Calculated properties

Within r²SCAN, CdCs$_2$GeSO$_3$ [P1] is found to have an enthalpy of mixing ΔH$_{mix}$ from the I$\bar{4}$ end members Cs$_2$CdGeO$_4$ and Cs$_2$CdGeS$_4$ of 6.594 meV atom⁻¹. Within SCAN+rVV10, CdCs$_2$GeS$_2$O$_2$ [C2] (remark: doubtful: it includes the strain energy of another functional's geometry) is found to have an enthalpy of mixing ΔH$_{mix}$ from the I$\bar{4}$ end members Cs$_2$CdGeO$_4$ and Cs$_2$CdGeS$_4$ of 55.06 meV atom⁻¹.